First-principles data

W₂SeS₂Te in Cm was studied in r2SCAN+rVV10, where its shortest distance from W to its first shell of neighbours equals 2.387 Å and its longest distance from W to its first shell of neighbours equals 2.712 Å.
Within DFT-r2SCAN, ordered Mo₀.₇₅W₀.₂₅O₃ in P1 (-1.5% biaxial strain in the (001) plane) (remark: doubtful: two programs disagree under PBEsol) is found to have a shortest distance from W to its first shell of neighbours of 1.734 Å and a longest distance from W to its first shell of neighbours of 2.305 Å.
ZrW₂S₅Se in Cm was studied in r2SCAN+rVV10, where its shortest distance from W to its first shell of neighbours equals 2.384 Å and its longest distance from W to its first shell of neighbours equals 2.813 Å.
Within DFT-HSE06, ordered Mo₀.₂₅W₀.₇₅O₃ in Pm (+0.8% biaxial strain in the (001) plane) (remark: doubtful: two programs disagree under PBEsol) is found to have a shortest distance from W to its first shell of neighbours of 1.738 Å and a longest distance from W to its first shell of neighbours of 2.221 Å.